Simulation summary

1. SiOCH, modeled as methylated amorphous SiO2 with 2.8 Si-CH3 and 1.4 OH per nm², reaction O-H* + Si2Cl6 → O-SiCl3* + SiHCl3, A = 1.45 nm² per cell: HSE06-D3(BJ)//r²SCAN+rVV10 (remark: r2SCAN+rVV10 missed its lab check on barriers; one patch of a glass that a learned potential made; the slab may have a lower form) ΔE‡ (from the adsorbed state) 1.58 eV, energy of the transition state with respect to the separated reactants 0.87 eV
2. Si(111), with one H on each top Si atom, etch step (*Si)SiF3 + H2O(g) → *SiH + SiF3(OH)(g) (H2O breaking the last Si-Si back bond), 1.15 nm² cell: RPBE//r²SCAN+rVV10 (remark: r2SCAN+rVV10 missed its lab check on barriers) ΔE‡ relative to the adsorbed state 1.64 eV, ETS − E_separated reactants 1.68 eV, Ea,rev (from the adsorbed products) 2.49 eV, max_(i<j) (Ej − Ei) along the reaction path, including desorption 1.68 eV